Computed values

formula; space group; case; functional; remark; result
Ga₅Al₃P₂As₆; Pm, monoclinic; neutral As-on-P antisite (next to 1 Al and 3 Ga), 32-atom cell; r2SCAN; -; "average outward movement of the atoms coordinating the defect site 0.053 Å; maximum change in position of a host atom 0.067 Å"
CsPdBr₃; C2/m, monoclinic; (010) surface, 21.4 Å film; mBEEF; -; valence band maximum below the vacuum level 6.67 eV
CuAgMnSiS4; I-4; -; HSE06; -; mean atomic volume 20.2 A^3/atom
SrRuPb₂O₆; P2₁/c, monoclinic; (001) surface, 4.1 Å film; r2SCAN; doubtful: it includes the strain energy of another functional's geometry; γ_surf 0.72 J m-2
Lu₅Ir₂; C2/c, monoclinic; (110) surface, 11.6 Å film; r2SCAN; -; electron work function 3.18 eV
SrCu3O4; Cmmm; -; PBEsol+DMFT; -; "largest long-lived d-shell local moment in the paramagnetic state 0.453 μ_B; largest instantaneous d-shell moment m_inst 0.906 μ_B"
Sr2Ga2Al; C2/m; -; MACE-MPA-0 (machine-learned potential); -; E_form -0.40 eV/atom
HfTiNi₂; P2₁/m, monoclinic; (010) surface, 9.9 Å film; HSE06; -; theoretical energy gap 0.00 eV
SbAlTe₃; P2₁/m, monoclinic; (010) surface, 4.0 Å film; r2SCAN; -; electron affinity 3.75 eV
TaW3N4; Pmm2; -; BEEF-vdW; -; N(E) within ~0.4 eV of E_F 0.456 states/eV per atom
Ti₂FePd₉; P4/mmm, tetragonal; substitutional Nb on the Ti site, 1 in 8; PBEsol; -; "N(E) within ~0.4 eV of E_F 0.606 states/eV per atom; near-E_F spin polarization -30.75 %; cell spin magnetic moment 18.02 μ_B; maximum local spin moment 3.436 μ_B"
Co2NiPd; Pmm2; -; TPSS; -; theoretical energy gap 0.00 eV
VWGe4; P4/mmm; (110) surface, 9.3 Å film; PBEsol; -; theoretical energy gap 0.00 eV
Ni₄Zn; R3̄m, rhombohedral; neutral Zn-on-Ni antisite (next to 9 Ni and 3 Zn), 35-atom cell, Ni-rich; PET-OMat-S (machine-learned potential); -; E_form -0.11 eV
MgAu₅As; P4/mmm, tetragonal; neutral As vacancy, 28-atom cell; HISS; doubtful; N(E) within ~0.4 eV of E_F 0.258 states/eV per atom
Sr2MgAu; P4/mmm; -; PET-OMat-S (machine-learned potential); -; K_0 26 GPa
In₃AlO₆; R3̄, rhombohedral; substitutional Cd on the Al site (site 1 of 2), 1 in 4; r2SCAN+D4; -; "cell spin magnetic moment 1 μ_B; maximum local spin moment 0.099 μ_B"
Ge₃Si; C2, monoclinic; substitutional Al on the Si site (next to 3 Ge and 1 Si), 1 in 6; HSE06; -; substitutional energy 0.59 eV
Y₂NbVO₈; I4̄m2, tetragonal; -; r2SCAN; -; electron effective mass 1.47 m0
Zr2Mo3Ir; P63/mmc; -; PET-OMAD-S (machine-learned potential); -; E_form -0.36 eV/atom
zinc-blende HgSe; F4̄3m, cubic; substitutional Sc on the Hg site, 1 in 16; r2SCAN; -; "cell parameter a 6.199 Å; mean dopant-site bond length (CN = 4) 2.596 Å; change in average atomic volume 0.707 %"
Ru₅Rh; P6̄m2, hexagonal; (112̄0) surface, 5.4 Å film; PBEsol; -; γ_surf 3.67 J m-2
PdZn₃; I4/mmm, tetragonal; (100) surface, 5.5 Å film; optB88-vdW; -; electron work function 4.55 eV
Sr2NbN3; C2/c; Ir substituting for Nb, 1 in 4; HSE06; -; "theoretical largest eigenvalue gap in the neighborhood of the Fermi level 1.624 eV; theoretical HOMO-LUMO gap 1.624 eV"
InSb₃Se₆; P2₁/m, monoclinic; (010) surface, 8.2 Å film; optB86b-vdW; -; electron affinity 4.21 eV
HfTa4Si3; I4/mcm; (101) surface, 6.8 Å film; r2SCAN; -; γ_surf 2.10 J m-2
LiNbWO₆; P4̄2₁m, tetragonal; (100) surface, 4.7 Å film; HSE06; -; theoretical energy gap 5.17 eV
GdNiSb; F4̄3m, cubic; substitutional Hf on the Gd site, 1 in 8; HLE16; doubtful; "cell spin magnetic moment 47.78 μ_B; maximum local spin moment 6.504 μ_B"
ZrIrIn₅; P4/mmm, tetragonal; -; LDA; -; N(E) within ~0.4 eV of E_F 0.452 states/eV per atom
Ag2CdGeSe3Te; Cm; -; r2SCAN; -; "cell parameter a 8.577 Å; b-axis length 8.418 Å; cell length c 7.443 Å"
Ta₂Ti₃C₅; Immm, orthorhombic; (010) surface, 8.7 Å film; PET-OMat-S (machine-learned potential); -; γ_surf 1.46 J m-2
PuGa₂; Fd3̄m, cubic; -; PBEsol; -; mean atomic volume 18.5 A^3/atom